compound & symmetry & system & theory & remark & result \\
\hline
NdSF & P4/nmm & (001) surface, 6.8 Å film & DFT (r2SCAN) & - & surface energy γ 0.57 J/m² \\
Pb$_2$HgS$_2$I$_2$(010) surface & C2/m, no. 12 & 6.6 Å thick & PET-MAD-S 1.6+D3(BJ) (machine-learned potential) & - & surface energy γ 0.39 J/m² \\
AmCl3 & P63/m & (0001) surface, 8.2 Å film & LDA+U & - & surface energy γ 0.34 J/m² \\
Ga$_6$Te$_3$SeS$_2$ & Cm, no. 8 & - & r2SCAN+rVV10+SOC & doubtful: it includes the strain energy of another functional's geometry & ΔE$_f$ -0.55 eV/atom \\